According to r²SCAN+rVV10, chalcopyrite CdSiSb2 (T = 300 K) has a phononic part of the thermal conductivity of 5.9 W/m-K, a phonon thermal conductivity of the isotopically pure crystal of 6.0 W/m-K, a κ_lat (grain size 100 nm) of 2.7 W/m-K, a lattice heat diffusivity of 4.6 mm²/s, a constant-volume volumetric heat capacity ρc_v of 1.29 MJ/(m³ K) and a heat-capacity-weighted mean anharmonic linewidth relative to frequency (%) of 1.0. According to r²SCAN+U, SrCr2SnO6 (R3) (at 300 K) has an a-axis phonon thermal conductivity κ_ph of 12 W/m-K, a b-axis lattice thermal conductivity of 12 W/m-K and a κ_L,c of 10 W/m-K. According to r²SCAN+rVV10, monoclinic As2Se3 (T = 600 K) has a phononic part of the thermal conductivity of 0.95 W/m-K, a phonon thermal conductivity of the isotopically pure crystal of 0.96 W/m-K, a κ_lat (grain size 100 nm) of 0.84 W/m-K, a lattice heat diffusivity of 0.61 mm²/s, a constant-volume volumetric heat capacity ρc_v of 1.56 MJ/(m³ K) and a heat-capacity-weighted mean anharmonic linewidth relative to frequency (%) of 3.1. According to r²SCAN+U, Fe(PO4)F (C2/c, No. 15) (T = 600 K) has a phononic part of the thermal conductivity of 2.1 W/m-K, a phonon thermal conductivity of the isotopically pure crystal of 2.1 W/m-K, a κ_lat (grain size 100 nm) of 1.9 W/m-K, a lattice heat diffusivity of 0.68 mm²/s, a constant-volume volumetric heat capacity ρc_v of 3.05 MJ/(m³ K) and a heat-capacity-weighted mean anharmonic linewidth relative to frequency (%) of 6.4. At the r²SCAN+rVV10 level, MgZn3Te4 (I-42m) (at 300 K) shows a phononic part of the thermal conductivity of 13 W/m-K, a phonon thermal conductivity of the isotopically pure crystal of 13 W/m-K, a κ_lat (grain size 100 nm) of 4.2 W/m-K, a lattice heat diffusivity of 9.6 mm²/s, a constant-volume volumetric heat capacity ρc_v of 1.35 MJ/(m³ K) and a heat-capacity-weighted mean anharmonic linewidth relative to frequency (%) of 1.0. At the r²SCAN+U level, Co7O2(AsO6)(AsO4) (Imma, No. 74) (T = 300 K) shows a phononic part of the thermal conductivity of 8.4 W/m-K, a phonon thermal conductivity of the isotopically pure crystal of 8.5 W/m-K, a κ_lat (grain size 100 nm) of 4.9 W/m-K, a lattice heat diffusivity of 2.9 mm²/s, a constant-volume volumetric heat capacity ρc_v of 2.96 MJ/(m³ K) and a heat-capacity-weighted mean anharmonic linewidth relative to frequency (%) of 1.9. At the DFT (r2SCAN) level, Sc2(TeO3)3 (P63/m, No. 176) (T = 600 K) shows an a-axis phonon thermal conductivity κ_ph of 0.78 W/m-K, a b-axis lattice thermal conductivity of 0.78 W/m-K and a κ_L,c of 1.9 W/m-K. At the r²SCAN+rVV10 level, ThHTeI (R3m) (at 300 K) shows an a-axis phonon thermal conductivity κ_ph of 9.9 W/m-K, a b-axis lattice thermal conductivity of 9.9 W/m-K and a κ_L,c of 1.5 W/m-K. At the r²SCAN+U level, MoO2Te (P-1) (at 600 K) (remark: metallic, and in good metals electrons carry most of the heat; the lattice part leaves out scattering by electrons, so may be too high) shows a phononic part of the thermal conductivity of 3.6 W/m-K, a phonon thermal conductivity of the isotopically pure crystal of 3.7 W/m-K, a κ_lat (grain size 100 nm) of 3.2 W/m-K, a lattice heat diffusivity of 1.4 mm²/s, a constant-volume volumetric heat capacity ρc_v of 2.57 MJ/(m³ K) and a heat-capacity-weighted mean anharmonic linewidth relative to frequency (%) of 4.9. According to DFT (r2SCAN), FeSi4P4 (P1, No. 1) (T = 300 K) has an a-axis phonon thermal conductivity κ_ph of 45 W/m-K, a b-axis lattice thermal conductivity of 44 W/m-K and a κ_L,c of 46 W/m-K. At the r²SCAN+rVV10 level, FeIn2S4 (I-42m) (at 600 K) shows an a-axis phonon thermal conductivity κ_ph of 3.6 W/m-K, a b-axis lattice thermal conductivity of 3.6 W/m-K and a κ_L,c of 3.3 W/m-K. According to r²SCAN+rVV10, α-MoO3 (T = 600 K) has a b-axis lattice thermal conductivity of 6.1 W/m-K.